DFT results

## H2V2O5 (C2/m)
HSE06 results
max. atomic spin moment m_s: 1.012 μB

## CrNiPd6 (P4/mmm)
HSE06 results
remark: not the ground state
density of states within about 0.2 eV of the Fermi energy: 0.780 states/eV per atom
near-E_F spin polarization: -12.31 %
max. atomic spin moment m_s: 3.648 μB

## LaCoO3 (Imma), at 3 GPa
SOGGA results
density of states within about 0.2 eV of the Fermi energy: 0.732 states/eV per atom
near-E_F spin polarization: -62.73 %
max. atomic spin moment m_s: 0.965 μB

## TaCu2 (Fd-3m)
r2SCAN results
Voigt-Reuss-Hill Poisson ratio ν_VRH: 0.379
speed of sound (longitudinal, polycrystalline): 4.522 km/s
transverse elastic wave velocity in the polycrystal: 2.000 km/s
Debye characteristic temperature from elastic data: 282.1 K

## Mo2NiPt (Pmm2), pressurized to 4 GPa
PBEsol results
density of states within about 0.2 eV of the Fermi energy: 0.788 states/eV per atom
mean Fermi velocity ⟨v_F⟩: 3.387 10⁵ m/s

## ordered Mg0.25Hg0.75S (R3m), under biaxial strain of +1.5% in the (11-20) plane
PBEsol results
V/N: 25 A^3/atom

## Ca3YNP2 (Immm)
TASK results
hole eff. mass (directional harmonic avg.): 0.344 m0

## Pt2NiAl3 (P-4m2)
HSE06 results
calculated band gap: 0.0 eV

## CoPdAu2Sn4 (C2/m), -0.8% biaxial strain in the (100) plane
SevenNet-l3i5 (machine-learned potential) results
elastic strain energy: 1.101 meV atom⁻¹
mean in-plane normal stress in the tension-positive convention: -1.028 GPa

## ZrGe4SiN8 (I-4)
PBEsol results
m_e*: 0.27 m0

## sodium hydroselenide (P4/nmm)
SevenNet-l3i5+D3(BJ) (machine-learned potential) results
formation energy: -0.5 eV atom⁻¹
experimental value: NaHSe (II, R-3m): formation enthalpy -27.8 kcal/mol

## Ti2Nb3Ni5 (P4/mmm)
PET-OMat-S (machine-learned potential) results
elastic constant C44: 67.28 GPa
Voigt-Reuss-Hill Poisson ratio ν_VRH: 0.391
speed of sound (longitudinal, polycrystalline): 5.339 km/s
transverse elastic wave velocity in the polycrystal: 2.257 km/s
Debye characteristic temperature from elastic data: 314.4 K

## YWN3 (P21/m)
PBEsol results
bulk modulus K: 95 GPa

## MgCu2SiSSe3 (Cm), +0.8% biaxial strain in the (001) plane
SCAN+rVV10 results
hole eff. mass (directional harmonic avg.): 0.516 m0

## Sc2MnIr3 (P-3m1)
SCAN results
density of states within about 0.2 eV of the Fermi energy: 0.350 states/eV per atom
near-E_F spin polarization: 44.80 %
max. atomic spin moment m_s: 3.995 μB

## Ni3ZnO7 (R-3)
HSE06 results
V/N: 10 A^3/atom

## W2Pt4Ni3 (C2/m), uniaxial strain ε = +1.2% along [100]
r2SCAN results
density of states within about 0.2 eV of the Fermi energy: 0.446 states/eV per atom
elastic strain energy: 1.638 meV atom⁻¹
applied uniaxial stress (σ > 0 for tension): 3.192 GPa

## V2Co4PtGeSi4 (I4mm)
r2SCAN results
magnetization M: 0.3 Bohr magnetons per atom

## TaFe2P2 (P-3m1)
optPBE-vdW results
V/N: 13 A^3/atom

## PtAg3 (I4/mmm)
PET-OMat-S (machine-learned potential) results
elastic constant C44: 52.90 GPa
Voigt-Reuss-Hill Poisson ratio ν_VRH: 0.370
speed of sound (longitudinal, polycrystalline): 3.612 km/s
transverse elastic wave velocity in the polycrystal: 1.639 km/s
Debye characteristic temperature from elastic data: 213.7 K

## NbCo2 (P63/mmc), under biaxial strain of +1.6% in the (0001) plane
rVV10 results
density of states within about 0.4 eV of the Fermi energy: 1.483 states/eV per atom
near-E_F spin polarization: -6.76 %
max. atomic spin moment m_s: 0.745 μB

## C6Br6 (P21/c)
rVV10 results
hole eff. mass (directional harmonic avg.): 1.973 m0

## V2Mo3 (R-3m)
r2SCAN results
density of states within about 0.2 eV of the Fermi energy: 0.585 states/eV per atom

## Nb3Se2Te4 (P-6m2)
rev-vdW-DF2 results
V/N: 26 A^3/atom